Computed values

Task: estimate the DFT-PBEsol result for triclinic NaLa2TaS2O4 in P1, No. 1 (remark: doubtful: the cell and its end members may not have kept one structure).
Answer: energy relative to the composition-weighted average of NaLa2TaO6 and NaLa2TaS6 in their R3 forms -37.20 meV atom⁻¹